Calculated properties

Crystal & Space group & Case & Method & Remark & Substitution energy E_sub [eV] \\
\hline
MgAu2PbSn2 & R3m, rhombohedral & substitutional In impurity at the Pb site (In(Pb)), 1 in 4 & PBEsol & - & -0.31 \\
Pb2ScTaO6 & Amm2, orthorhombic & substitutional Al impurity at the Pb site (Al(Pb)), 1 in 6 & PET-OMat-S+D3(BJ) (machine-learned potential) & - & -0.52 \\
WSSe & P3m1, trigonal & substitutional As impurity at the Se site (As(Se)) (site 2 of 4), 1 in 12 & r2SCAN+D3(BJ) & doubtful: it includes the strain energy of another functional's geometry & 1.62 \\
HfZrO4 & I4_1/a, tetragonal & substitutional Cu impurity at the Zr site (Cu(Zr)), 1 in 4 & PBE & doubtful: it includes the strain energy of another functional's geometry & 11.09 \\
In2AsSb & P3m1, trigonal & substitutional Te impurity at the Sb site (Te(Sb)) (site 1 of 3), 1 in 9 & PET-OMat-S (machine-learned potential) & - & -0.48 \\
WMoO4 & - & substitutional Cr impurity at the Mo site (Cr(Mo)) in a sheet, 1 in 6 & AM05 & doubtful & 0.59 \\
TaWC & P3m1, trigonal & substitutional Si impurity at the C site (Si(C)), 1 in 9 & PBEsol & - & 3.49 \\
Hf4CoIr3Sb4 & P-43m, cubic & substitutional Bi impurity at the Sb site (Bi(Sb)), 1 in 8 & PBEsol & - & 1.00 \\
LaYAl2O6 & Imm2, orthorhombic & substitutional Sr impurity at the La site (Sr(La)), 1 in 4 & PBEsol & - & 3.67 \\
Ga5Al3As8 & P3m1, trigonal & substitutional Ge impurity at the Ga site (Ge(Ga)) (site 5 of 5), 1 in 15 & r2SCAN+D3(BJ) & doubtful: it includes the strain energy of another functional's geometry & 1.62 \\
β-SbO2 & - & substitutional Se impurity at the Sb site (Se(Sb)) (4-fold site), 1 in 12 & r2SCAN+D3(BJ)-ATM & doubtful: it includes the strain energy of another functional's geometry & 4.57 \\
LiCu3Al4O8 & C2 & Pb substituting for Al (site 1 of 3), 1 in 8 & PBEsol & doubtful & 5.27 \\